DFT results

According to ωB97X-D3(BJ), HfI4 + SiHCl → Hf(SiHClI)I3 (insertion, gas phase) (remark: the bond is only partly broken in the product) has a Hirshfeld (stockholder) charge of hafnium in the product of 0.32 e and a Hirshfeld (stockholder) charge of silicon in the product of 0.15 e.